formula; symmetry; case; theory; remark; result
V_O defect in amorphous Ga-Zn oxide, Ga/Zn = 1/1; -; model 3 (162 atoms/cell), Fermi level at EC, reservoir ½O₂; HSE; "a learned potential made the glass; not checked against measurements"; sum of the lowest formation energy and the long-range migration barrier, charge +2 4.80 eV
Al₃Ti(101); No. 139; outer planes as cut: Al/Al/Al/Ti at depths of 0.0/0.9/1.8/2.6 Å, axes: 3.8 × 3.8 × 8.6 Å; rev-vdW-DF2; not checked against measurements; work function Φ 4.7 eV
H-transfer step from adsorbed HCOO to the Ir(211) surface, HCOO* → CO₂* + H*; -; -; RPBE//rev-vdW-DF2; not checked against measurements; ΔEr (each adsorbed species calculated separately) 0.12 eV
Co(iPr-amd)2 adsorbed on Al/Co-terminated CoAl(110); -; iPr-amd: N,N'-diisopropylacetamidinate; detailed balance with unit sticking on optB88-vdW//rev-vdW-DF2; "the same calculation in rev-vdW-DF2 missed its lab check on binding energies; the program warned about an electronic state"; "common logarithm of the desorption rate coefficient k_des in s⁻¹ at 200 °C -10.2; common logarithm of the desorption rate coefficient k_des in s⁻¹ at 300 °C -4.7; common logarithm of the desorption rate coefficient k_des in s⁻¹ at 400 °C -0.9"
Si₂N₂O; No. 36; vacancy-B pair (V_{N}–B_{Si}), q = -1, S = 1/2, approximately C1 symmetry; HSE; this charge is never the stable one; "total boron spin population 0.28 electrons; total nitrogen spin population 0.17 electrons; total oxygen spin population 0.09 electrons; total silicon spin population 0.47 electrons"
BN; F-43m; in shear on (111) along [1-10], other stresses relaxed; RPBE; "the same calculation in r2SCAN missed its lab check; the crystal gives way abruptly"; ideal shear strength (ISS) taken as the first peak in true stress 70.2 GPa
clean (111) surface of copper; -; "(cyclopentadienyl)tris(dimethylamido)hafnium adsorbed on a full inhibitor layer of aniline (bound by aniline → C6H6N* + ½ H2; 5.4 per nm²), less one molecule per cell,, surface cell area 1.48 nm²"; rev-vdW-DF2//r2SCAN+rVV10; not checked against measurements; energy change on adsorption of the intact molecule (negative if bound) -0.55 eV
beta-Ga₂O₃; No. 12; Er atom occupying a Ga lattice site, neutral defects on octahedrally coordinated Ga sites at 1×10²⁰ cm⁻³; HSE06 (partly with r2SCAN force constants) + T-matrix and Boltzmann transport; the same calculation in r2SCAN missed its lab check; "average defect scattering rate of 1.5 THz phonons from mass contrast alone 1.2 ns⁻¹; average defect scattering rate of 2 THz phonons from mass contrast alone 6.3 ns⁻¹; average defect scattering rate of 3 THz phonons from mass contrast alone 70 ns⁻¹; average defect scattering rate of 4 THz phonons from mass contrast alone 53 ns⁻¹; average defect scattering rate of 6 THz phonons from mass contrast alone 25 ns⁻¹"